DFT results

Calculations on C on N's site next to Mg on Al's site in wurtzite AlN (P63mc) (charge +1, spin 1/2, about C1 symmetry, nucleus: Al with 4 N at 1.87 to 1.99 Å, 3.0 Å from the atom with the most spin) with DFT-HSE06 (remark: this charge is never the stable one) yield a ²⁷Al nuclear quadrupole coupling constant (NQCC) of 9.21 MHz, a nuclear quadrupole coupling asymmetry η of 0.51, a ∫(ρ↑ − ρ↓) dV over the atom's Voronoi cell of 0.011 electrons, a s contribution to the site's PAW-sphere spin magnetisation of 0.003 electrons, a p-projected spin magnetization within the atom's PAW sphere of 0.005 electrons and a d-orbital spin population in the atom's PAW sphere of 0.001 electrons.
With DD-PBE0 on HSE06 geometries, we obtain for nickel incorporated on the aluminum sublattice in corundum (Al₂O₃) (charge -2, spin 1/2, about C1 symmetry, nucleus: Al with 6 O at 1.81 to 2.07 Å, 2.76 Å from the atom with the most spin) (remark: the sign means little, as η is near 1) a ²⁷Al nuclear quadrupole coupling constant (NQCC) of 2.93 MHz.